* Co substituting for Al at the Σ5 (310)[001] symmetric tilt grain boundary in θ-CuAl2, with 1.1 solute atoms per square nanometre: DFT-r2SCAN (remark: not checked against measurements; may include another fault beside the boundary) segregation energy at the most favorable site relative to the corresponding bulk CuAl₂ site, negative if segregating -0.83 eV